Simulation summary

crystal & space group & system & functional & remark & theoretical band gap [eV] \\
\hline
C20H17N3O3 & P1 & at 1.5 GPa & r2SCAN+D3(BJ) & - & 3.22 \\
Li3 Pt2 & I4/mmm & - & PBEsol & - & 0.00 \\
Ca2 Mg1 Se3 & Immm & - & HSE06 & - & 3.25 \\
Mo1 Se6 V2 & P1 & Cm ordered phase & rVV10 & - & 0.00 \\
Mo5 Nb2 & C2/m & under biaxial strain of +1.5% in the (001) plane & HISS & - & 0.00 \\
Au1 Ru1 Sc2 & Fm$\bar{3}$m & same cell size and shape as Sc$_2$RuPd & vdW-DF-C09 & - & 0.00 \\
Cu1 Ga2 Pd1 & P4/mmm & - & HSE03 & - & 0.00 \\
Ge1 Na1 Sb1 & P6$_3$mc & - & r²SCAN & - & 0.26 \\
LaAlSe2 & Cm & at 1.5 GPa & HSE06 & doubtful & 0.81 \\
Ga2 S1 Te1 & R3m & ε_[1$\bar{1}$00] = -1%, uniaxial & HSE06+D3 & - & 1.39 \\
Br6 Cs2 K1 V1 & Fm$\bar{3}$m & AFM stacking of FM (111) layers & PBEsol & - & 0.00 \\
Sn1 Te4 Zr1 & Cmc2$_1$ & ε_[010] = +1.5%, uniaxial & r2SCAN+D3(BJ) & - & 0.37 \\
Ga5 Ir2 & C2/c & uniaxial [010] strain of -3%, laterally clamped & r²SCAN & - & 0.00 \\
Al4 Ga1 Zn3 & R$\bar{3}$m & +1.2% shear, axes [1$\bar{1}$00] and [11$\bar{2}$0] & optB88-vdW & - & 0.00 \\
B4 C1 Cl6 O1 & R3m & at a pressure of 0.5 GPa & evGW0@PBEsol & - & 7.16 \\
HgGeTeO6 & P312 & - & MN15 & - & 4.31 \\